Calculated properties

Q: What does AM05 give for the (110) surface of VNiSi (F-43m) (9.6 Å film)?
A: The vacuum work function is 4.41 eV.